{"formula": "a-InGaZnO₄ model prepared by cooling at 270 K/ps", "case": "In atom (bonded to 4 O; to 5 O without the defect; 1.77 Å from the defect) at an O vacancy with one H 3.5 Å away (charge -1; as H on metal; the missing O was bonded to 1 In and 3 Zn; the metals nearest to the vacant site are In at 1.6 Å, In at 1.8 Å, Zn at 2.0 Å, Zn at 3.6 Å and In at 3.9 Å)", "xc": "r2SCAN meta-GGA", "remark": "such values missed their lab check, which had only other elements; a learned potential made the glass; metals trap two of the electrons, and in HSE06 such forms are almost never as stable as charge +1; includes a lasting rearrangement of the glass", "quadrupole coupling C_Q of ¹¹⁵In [MHz]": -216, "field-gradient asymmetry η": 0.88}
{"formula": "otherwise clean GaN(101̄0) having one indium atom in the nearest like top site not bonded to the site", "case": "reaction CH3* + H* → CH4(g) (recombinative desorption) at two bonded surface atoms (Ga-CH3 and N-H), 1.32 nm² cell", "xc": "rev-vdW-DF2//r2SCAN+rVV10", "remark": "not checked against measurements", "reaction energy (to the separated products) [eV]": 1.48, "reaction energy (to the adsorbed products, before desorption) [eV]": 1.28, "desorption energy of the gaseous product [eV]": 0.19}
{"formula": "sinoite (disilicon dinitride oxide)", "case": "complex formed by Al incorporated on the Si sublattice and F incorporated on the O sublattice (Al_{Si}–F_{O}), charge -1, spin 1/2, about C1 symmetry, nucleus: O with 2 Si at 1.62 to 1.63 Å, 3.9 Å from the atom with the most spin", "xc": "HSE06 hybrid DFT", "remark": "this charge is never the stable one", "isotropic ¹⁷O hyperfine coupling a [MHz]": -8.96, "axial ¹⁷O hyperfine coupling b (A∥ = a + 2b) [MHz]": -0.62, "quadrupole coupling eQVzz/h of ¹⁷O [MHz]": -5.37, "field-gradient asymmetry η": 0.08, "net spin on the atom (in its Voronoi cell) [electrons]": 0.005, "net s spin on the atom (in its PAW sphere) [electrons]": 0.001}
{"formula": "beta-Si3N4", "sg": "P63/m", "case": "C on Si's site next to Hf on Si's site, charge -2, atom: Hf with 5 N at 2.02 to 2.29 Å, part of the defect", "xc": "r2SCAN meta-GGA", "Bader charge of Hf (ground state) [e]": 2.41}
{"formula": "bixbyite yttrium sesquioxide", "case": "complex formed by Hf incorporated on the Y sublattice and Zr incorporated on the Y sublattice (Hf_{Y}–Zr_{Y}), charge +1, spin 1/2, on the Y site with 6 O at a mean 2.28 Å and the Y site with 6 O at a mean 2.28 Å, about C1 symmetry, nucleus: O with 1 Zr at 2.26 Å and 3 Y at 2.28 to 2.36 Å, 2.26 Å from the atom with the most spin", "xc": "HSE06 hybrid DFT", "net p spin on the atom (in its PAW sphere) [electrons]": 0.005}
{"formula": "4-atom copper nucleus on α-cristobalite SiO₂(101) bearing 4.9 single (non-geminal) silanols per nm²", "case": "lowest form found, unreacted with the surface", "xc": "rev-vdW-DF2", "remark": "the same calculation in r2SCAN+rVV10 missed its lab check; the intact adatom is only metastable; the flat form isn't level", "binding energy per atom against isolated adatoms (positive if bound) [eV]": 1.37}
{"formula": "the reaction CH3C(O)2CHC(CH2)O* → CH3C(O)2CHC(CH)O* + H* on Rh(100)", "xc": "r2SCAN+rVV10//rev-vdW-DF2", "remark": "the same calculation in rev-vdW-DF2 missed its lab check", "activation barrier from the adsorbed reactant [eV]": 0.85}
{"formula": "a-In-Zn-O (cation ratio In:Zn = 1:3)", "case": "O atom (neighbours Zn at 1.94 Å (which has 4 O), Zn at 1.96 Å (4 O), In at 2.10 Å (5 O), Zn at 2.15 Å (4 O)), defect-free, quenched sample 6, 1 eV broadening, energy scale calibrated to ZnO's measured peak", "xc": "r2SCAN with half a core hole", "remark": "not checked against measurements; a learned potential made the glass", "peak cross-section of the O K-edge absorption (1st of 3 peaks) [Mb]": 1.18, "peak cross-section of the O K-edge absorption (2nd of 3 peaks) [Mb]": 1.13, "peak cross-section of the O K-edge absorption (3rd of 3 peaks) [Mb]": 0.61}
{"formula": "diamond-cubic germanium", "sg": "#227", "case": "substitutional Y dopant (Y_{Ge}), at the measured lattice, charge 0, spin 1/2, about C3v symmetry, nucleus: Ge with 4 Ge at 2.46 to 2.52 Å, 2.52 Å from the atom with the most spin, mean of 3 alike", "xc": "r2SCAN on HSE06 geometries", "remark": "this charge is never the stable one; probably depends on the cell's size; sensitive to the k-mesh; the isotropic part lacks core polarization", "isotropic ⁷³Ge hyperfine coupling a [MHz]": -11.3, "axial ⁷³Ge hyperfine coupling b (A∥ = a + 2b) [MHz]": -1.45}
{"formula": "orthorhombic titanium disilicide", "sg": "#63", "case": "Cd at an interstitial site (Cdᵢ)", "xc": "PBEsol on r2SCAN geometries", "remark": "not checked against measurements; it pushes an atom of Si off its site", "solution energy (against bulk Cd) [eV]": 5.66}
{"formula": "ZnF2(101)", "case": "reaction Zn(CH3)* + F* → Zn vacancy + ZnF(CH3)(g) at a top Zn atom (originally bonded to 5 F), 1.32 nm² cell", "xc": "r2SCAN+rVV10", "remark": "not checked against measurements", "desorption energy of the etch product [eV]": 2.26}
{"formula": "rhombohedral dibismuth tritelluride", "sg": "#166", "case": "P incorporated on the Bi sublattice (P_{Bi})", "xc": "r2SCAN+rVV10", "distance from the P atom to its nearest neighbour, Te (charge 0) [Å]": 2.59, "displacement of the P atom from the lattice site (charge 0) [Å]": 0.29}
{"formula": "monoclinic ZrO2", "sg": "P21/c", "case": "Sr on Zr's site next to Ta on Zr's site, charge -2, spin 1/2, about C1 symmetry, nucleus: O with 1 Ta at 2.04 Å and 2 Zr at 2.09 to 2.15 Å, 2.04 Å from the atom with the most spin", "xc": "HSE06 hybrid DFT", "net p spin on the atom (in its PAW sphere) [electrons]": 0.001}
{"formula": "BP (F-43m) with Cd on 6.25% of the B sites (2.7×10²¹ cm⁻³)", "case": "periodic array of neutral dopants, at the undoped r2SCAN lattice, no spin-orbit coupling", "xc": "r2SCAN meta-GGA", "remark": "not checked against measurements; its carriers are neither clearly free nor bound; the valence band edge is ill-defined", "shift on doping of the lowest level into which the valence band edge splits [eV]": -1.083, "spectral weight of the lowest level into which the valence band edge splits [%]": 33, "shift on doping of the second-lowest level into which the valence band edge splits [eV]": 0.709, "spectral weight of the second-lowest level into which the valence band edge splits [%]": 59}
{"formula": "freestanding (110)-oriented rutile TiO₂ (P42/mnm) film 6 cation layers thick", "case": "2×1 cell, bare, doped with 1 Ca for Ti and 1 O vacancy per 38 Å² cell, dopants in the middle layers", "xc": "r2SCAN+rVV10", "remark": "not checked against measurements", "mean change on doping in the bond vectors of cation layer 1 (counted from the surface, mean of both faces) [Å]": 0.01, "mean change on doping in the bond vectors of cation layer 2 (counted from the surface, mean of both faces) [Å]": 0.04, "mean change on doping in the bond vectors of cation layer 3 (counted from the surface, mean of both faces) [Å]": 0.38}
{"formula": "pristine β-Ga₂O₃(010)", "case": "C atom (in C4F5; bonded to 2 F and C, and to Ga of the surface) of reacted hexafluorobutadiene (split into F (on Ga) and C4F5 (on Ga and O)), coverage 0.73 per nm²", "xc": "PBEsol ΔSCF on r2SCAN+rVV10 geometries", "remark": "not checked against measurements; the surface is metastable, as it has a lower form; other products may be lower", "core-level C 1s binding-energy shift (relative to C bonded to 2 F and C in gaseous C4F6) [eV]": -2.05}
{"formula": "a-In-Ga-O (cation ratio In:Ga = 1:2)", "case": "O atom (bonded to 1 In and 2 Ga at 1.84 to 2.16 Å) (the lower in coupling of 2 such), defect-free, quenched sample 5", "xc": "r2SCAN with semicore states", "remark": "such values missed their lab check; a learned potential made the glass", "quadrupole coupling C_Q of ¹⁷O [MHz]": 3.87}
{"formula": "a-Ga-Zn-O (cation ratio Ga:Zn = 5:1)", "case": "Ga atom (neighbours O at 1.86, 1.90 and 1.91 Å; H at 1.54 Å; nearest metal Zn at 3.09 Å; 1.54 Å from the defect) at interstitial H (charge -1; as H on metal; nearest metals Ga at 1.5 Å, Ga at 2.7 Å, Ga at 2.8 Å, Ga at 3.2 Å and Zn at 3.4 Å)", "xc": "r2SCAN meta-GGA", "remark": "such values missed their lab check; a learned potential made the glass; usually not the lowest form at this charge", "quadrupole coupling C_Q of ⁷¹Ga [MHz]": -27.9, "field-gradient asymmetry η": 0.47}
{"formula": "H–Si(111) (one Si–H bond per top-layer atom)", "case": "S atom (bonded to 2 Si of the surface) of adsorbed atomic S, coverage 0.87 per nm²", "xc": "r2SCAN on r2SCAN+rVV10 geometries", "remark": "at best metastable, as a reacted form is lower; a bond of the surface opens", "Bader charge of S (ground state) [e]": -1.31, "Bader charge of S (with the core hole, counting its charge) [e]": -0.81, "adsorbate's gain of Bader electrons with the core hole (which overstates the charge transfer)": 0.50}
{"formula": "added tungsten atom in borosilicate glass with B:Si = 4:15", "case": "charge +2, Fermi level at mid-gap, mean over cells' lowest sites", "xc": "DD-PBE0 on r2SCAN geometries", "remark": "not checked against measurements; the glass is a bond-switching model", "solution energy (against a free W atom) [eV]": -1.63}
{"formula": "O interstitial near the amorphous HfO₂/amorphous InGaZnO₄ interface", "case": "3.8 Å into the amorphous HfO2 from interface 1, bonded to 3 Hf at charge +2, bonded to 1 Ga + 2 Hf + 1 In at charge -2", "xc": "HISS", "remark": "one site in one model; the defect moves or rebonds away from this site; the same calculation in HSE06 missed its lab check", "effective correlation energy U (charge 0) [eV]": 1.76}
{"formula": "N on O's site near the interface of amorphous HfO2 on amorphous InGaZn4O7", "case": "1.7 Å into the amorphous HfO2 from interface 2, at a site bonded to 3 Hf", "xc": "HISS", "remark": "one site in one model; one charge is only metastable; includes a wider rearrangement of the stack; not converged with the cell's size; the same calculation in HSE06 missed its lab check", "transition level above valence band of amorphous InGaZn4O7 (+4/+3) [eV]": 3.78}
{"formula": "4H-SiC(0001) surface with each topmost Si atom terminated by one H atom", "case": "etch step (*C)3Si• + FNO(g) → (*C)3SiF + NO(g) (the dangling bond taking F from FNO), 0.98 nm² cell", "xc": "r2SCAN+rVV10", "remark": "not checked against measurements; on the hexagonally stacked one of this polytype's two terraces", "reaction energy (from the separated reactants to the separated products) [eV]": -3.71, "desorption energy of the gaseous product [eV]": 0.10}
{"formula": "dissociation of [Pb(C₆H₆O₇)(H₂O)₅] into [Pb(C₆H₅O₇)(H₂O)₂]⁻, H⁺ and 3 H₂O in water", "case": "ligand, in any protonation state: citrate", "xc": "r2SCAN-D4/SMD//B3LYP-D4 with 12 explicit outer waters", "remark": "the same calculation in ωB97M-V/SMD missed its lab check; the method's mean absolute error on like measurements is 2.6 log units", "pKa at 25 °C": 1.9}
{"formula": "gaseous Cr(CO)4(OH2)", "case": "name: aquatetracarbonylchromium", "xc": "ωB97M-V without VV10//ωB97X-D3(BJ)", "remark": "not checked against measurements", "mean static electronic polarizability [Å³]": 15.4}
{"formula": "thermal ALD of Ni2Al3 on Al-terminated Ni2Al3(10-11) from Ni(EtCp)2, then Al(CH3CH(CH2)CH3)3", "case": "doses: 10 Pa for 2 s then 100 Pa for 10 s, with 5 s purges", "xc": "a mean-field microkinetic model on rev-vdW-DF2 (worse than guessing on published processes)", "remark": "this model missed its lab check; the model has no sink for the precursor's carbon, so any that stays limits growth; the cycles deposit an excess of the co-reactant's metal, with solid C favoured; the co-reactant alone keeps depositing its own metal", "net Al growth per cycle (300 °C) [atoms/nm²]": 49000, "net Ni growth per cycle (300 °C) [atoms/nm²]": 0.00, "net Al growth per cycle (400 °C) [atoms/nm²]": 170000, "net Ni growth per cycle (400 °C) [atoms/nm²]": 0.00}
{"formula": "zircon-type ZrSiO₄", "case": "N incorporated on the O sublattice (N_{O}), net spin 2 μB at charge +3 and 1 μB at charge +2, in a metastable form at charge +2", "xc": "HSE06 hybrid DFT", "remark": "one charge is never the lowest (negative U); the same atoms are lower as another defect; such barriers missed their lab check, and real ones can be far lower", "Marcus capture barrier (electron capture at charge +3) [eV]": 1.32, "classical capture barrier from the configuration-coordinate curves (hole capture at charge +2) [eV]": 0.00, "Marcus capture barrier (hole capture at charge +2) [eV]": 0.00}
{"formula": "a-In-Zn-O (cation ratio In:Zn = 5:1)", "case": "O atom (bonded to 3 In; 3.79 Å from the defect) at an O vacancy with one H 3.7 Å away (charge -1; as H on metal; the missing O was bonded to 3 In; the metals nearest to the vacant site are In at 1.9 Å, In at 2.0 Å, In at 2.4 Å, In at 2.7 Å and Zn at 4.0 Å)", "xc": "r2SCAN meta-GGA", "remark": "not checked against measurements; a learned potential made the glass; the structure isn't a minimum in HSE06; it may ionize in a larger cell; metals trap two of the electrons, and in HSE06 such forms are almost never as stable as charge +1; without the cell's charged background, about 0.2 eV higher per unit of positive charge; with the core hole its sign may differ", "initial-state O 1s binding-energy shift (relative to its element's mean in the defect-free film) [eV]": -0.56, "initial-state O 1s binding-energy shift (relative to the same atom without the defect) [eV]": -0.19}
{"formula": "product adduct in the gas-phase ligand-exchange reaction of WBr₅ with AlCl₃ to give WBr₄Cl and AlBrCl₂", "case": "doublet", "xc": "ωB97X-D3(BJ)", "entropy at 298 K and 1 bar relative to the separated reactants [J/(mol K)]": -175.8, "Br-Al distance (additional bond between the two reactants) [Å]": 2.38, "Br-Al Mayer bond order (additional bond between the two reactants)": 0.75, "total Hirshfeld charge on the first reactant's atoms [e]": 0.16, "net spin population on the first reactant's atoms": 1.00}
{"formula": "zincite (zinc monoxide)", "case": "complex formed by Cu incorporated on the Zn sublattice and Mg incorporated on the Zn sublattice (Cu_{Zn}–Mg_{Zn}), charge +1, spin 1, about C1 symmetry", "xc": "PBEsol on HSE06 geometries", "net spin on all the Cu atoms [electrons]": 0.79, "net spin on all the Mg atoms [electrons]": 0.00, "net spin on all the O atoms [electrons]": 1.05, "net spin on all the Zn atoms [electrons]": 0.16}
{"formula": "Al(111) (clean surface)", "case": "ordered monolayer of the phosphonic acid C2H7O3P (R-PO(OH)2 → RPO3H* + ½ H2, R = ethyl), 4.84 molecules per nm², 1 per cell", "xc": "BEEF-vdW on rev-vdW-DF2 geometries", "remark": "not checked against measurements; a thicker slab binds a little more weakly", "reaction energy per molecule (from the uncoated surface and the gas, negative if favourable) [eV]": -2.15}
{"formula": "the reaction O3* → O2* + O* on Ir(211) precovered with 9.1 O per nm²", "case": "1.09 nm² cell", "xc": "RPBE//rev-vdW-DF2", "remark": "the layer has a lower arrangement that the search missed; the layer rearranges into a higher form than its reference, and a lower one may exist; the search may have missed a lower arrangement of the layer; any barrier to entering the layer is left out; no saddle, as the path falls straight to the products", "energy of the proposed path's top relative to the gas-phase reactant [eV]": 0.14}